Q: What does r²SCAN+rVV10 give for orthorhombic Rb<sub>2</sub>PtBrCl<sub>3</sub> (Amm2, #38)?
A: The B<sub>0</sub> is 15 GPa.

Task: estimate the r²SCAN+rVV10 result for monoclinic Sr<sub>3</sub>InO (C2/c, #15).
Answer: B<sub>0</sub> 29 GPa

Q: What does r²SCAN+rVV10 give for monoclinic BaNiCu (P2<sub>1</sub>/m, #11)?
A: The B<sub>0</sub> is 26 GPa.

Task: estimate the r²SCAN result for monoclinic Mg<sub>2</sub>CoSi<sub>2</sub> (C2/m, #12).
Answer: B<sub>0</sub> 100 GPa

Task: estimate the r²SCAN result for monoclinic Zr<sub>2</sub>ZnP (P2<sub>1</sub>/m, #11).
Answer: B<sub>0</sub> 138 GPa

Task: estimate the r²SCAN result for SrY2Sn9 (P4/mmm).
Answer: B<sub>0</sub> 56 GPa

Task: estimate the r²SCAN result for Y2SnS (R-3m).
Answer: B<sub>0</sub> 66 GPa

Task: estimate the r²SCAN+U result for monoclinic BiCo<sub>2</sub>BP<sub>2</sub>O<sub>10</sub> (P2<sub>1</sub>/m, #11).
Answer: B<sub>0</sub> 117 GPa

Q: What does r²SCAN+rVV10 give for rhombohedral SrZn (R-3m, #166)?
A: The B<sub>0</sub> is 21 GPa.

Task: estimate the r²SCAN+rVV10 result for monoclinic Pb<sub>2</sub>Ti<sub>3</sub>O<sub>8</sub> (C2/m, #12).
Answer: B<sub>0</sub> 95 GPa

Q: What does r²SCAN give for CaFeZnP (P4/nmm)?
A: The B<sub>0</sub> is 56 GPa.

Task: estimate the r²SCAN+U result for monoclinic RbCrV<sub>2</sub>O<sub>7</sub> (P2/c, #13).
Answer: B<sub>0</sub> 70 GPa

Q: What does r²SCAN give for orthorhombic SrCuGa<sub>2</sub>Si (Imm2, #44)?
A: The B<sub>0</sub> is 73 GPa.

Q: What does r²SCAN give for cubic LiCu<sub>3</sub>TiSe<sub>4</sub> (P-43m, #215)?
A: The B<sub>0</sub> is 49 GPa.

Task: estimate the r²SCAN result for CaPt6Ga4 (P-6m2).
Answer: B<sub>0</sub> 171 GPa

Task: estimate the r²SCAN result for ScZrGe4 (Amm2).
Answer: B<sub>0</sub> 99 GPa

Q: What does r²SCAN+U give for tetragonal FeMoSbO<sub>6</sub> (P4<sub>2</sub>nm, #102)?
A: The B<sub>0</sub> is 203 GPa.

Q: What does r²SCAN give for monoclinic Hf<sub>8</sub>C<sub>2</sub>N<sub>3</sub> (C2/m, #12)?
A: The B<sub>0</sub> is 201 GPa.

Q: What does r²SCAN+rVV10 give for hexagonal Sc<sub>2</sub>SbTe (P6<sub>3</sub>/mmc, #194)?
A: The B<sub>0</sub> is 72 GPa.

Task: estimate the r²SCAN result for cubic discandium carbide (Fd-3m, #227).
Answer: B<sub>0</sub> 89 GPa

Q: What does r²SCAN give for tetragonal Au<sub>4</sub>InSn<sub>2</sub>Bi (I4/mmm, #139)?
A: The B<sub>0</sub> is 79 GPa.

Task: estimate the r²SCAN result for HfCo3B2 (P6/mmm).
Answer: B<sub>0</sub> 273 GPa

Task: estimate the r²SCAN result for tetragonal Ni<sub>5</sub>Cu<sub>2</sub>Zn (I4/mmm, #139).
Answer: B<sub>0</sub> 191 GPa

Task: estimate the r²SCAN result for orthorhombic Sr<sub>7</sub>Pd<sub>2</sub>Ag<sub>2</sub> (Imm2, #44).
Answer: B<sub>0</sub> 26 GPa